Compound, Space group, Case, Theory, Remark, Unit-cell parameter a [angstrom], Lattice parameter c [angstrom], avg. dopant–NN distance (12 neighbors) [angstrom], Relative change in volume per atom [%]
MnFeNi2, P4/mmm, "Co-on-Mn substitution (CoMn), 25% Co-doped", DFT (PBE), doubtful, 3.623, 3.527, 2.513, 1.401